Computed values

[HSE06] MgZnSe2 [P-4m2], point defect C_Se, an ordered alloy (remark: this charge state isn't settled): distance from the C atom to its nearest neighbour, Zn (charge 0) = 2.06 Å, displacement of the C atom from the lattice site (charge 0) = 0.17 Å, distance from the C atom to its nearest neighbour, Zn (charge -1) = 1.99 Å, displacement of the C atom from the lattice site (charge -1) = 0.05 Å, distance from the C atom to its nearest neighbour, Zn (charge -2) = 1.94 Å, displacement of the C atom from the lattice site (charge -2) = 0.11 Å